Simulation summary

1. the gas-phase protolysis SiF4 + (CH3)2NNH2 → SiF3NHN(CH3)2 + HF: ωB97X-D3(BJ) reaction entropy at 298 K and 1 bar -10.4 J/(mol K), zero-point contribution to the reaction enthalpy -9.9 kJ/mol
2. protolytic elimination of HCl from Ta(NH₂)Cl₄ + NH₃ to form Ta(NH₂)₂Cl₃ in the gas phase: ωB97X-D3(BJ) reaction entropy at 298 K and 1 bar -0.9 J/(mol K), zero-point contribution to the reaction enthalpy -10.0 kJ/mol
3. metathesis reaction Al(CH₃)₂Cl + SiF₄ → Al(CH₃)ClF + SiF₃CH₃ in the gas phase: ωB97X-D3(BJ) reaction entropy at 298 K and 1 bar 11.2 J/(mol K), zero-point contribution to the reaction enthalpy 2.6 kJ/mol
4. gas-phase ligand exchange Co(Me-amd)2 + Zn(C2H5)2 → Co(Me-amd)(C2H5) + Zn(Me-amd)(C2H5), Me-amd: N,N'-dimethylacetamidinate: ωB97X-D3(BJ) (remark: a ground state's spin is unsure) reaction entropy at 298 K and 1 bar 22.2 J/(mol K), zero-point contribution to the reaction enthalpy -1.5 kJ/mol
5. ligand exchange Ni(acac)2 + SiCl₄ → Ni(acac)Cl + SiCl₃OC(CH₃)(CHC(CH₃)(O)) in the gas phase, acac: acetylacetonate: ωB97X-D3(BJ) (remark: a ground state's spin is unsure) reaction entropy at 298 K and 1 bar 20.5 J/(mol K), zero-point contribution to the reaction enthalpy 1.5 kJ/mol
6. oxidative addition reaction MoBr₄ + CH₃CH₂I → Mo(C₂H₅)Br₄I in the gas phase: ωB97X-D3(BJ) reaction entropy at 298 K and 1 bar -194.1 J/(mol K), zero-point contribution to the reaction enthalpy 3.5 kJ/mol
7. gas-phase reaction LaCp2(SH) → LaCp2 + SH: PBE0-D3(BJ) (remark: not checked against measurements) reaction entropy at 298 K and 1 bar 147 J/(mol K)
8. Ga(CH₃)₃ + NH₂ → Ga(CH₂)(CH₃)₂ + NH₃ (abstraction, gas phase): ωB97X-D3(BJ) reaction entropy at 298 K and 1 bar 4.9 J/(mol K), zero-point contribution to the reaction enthalpy 6.9 kJ/mol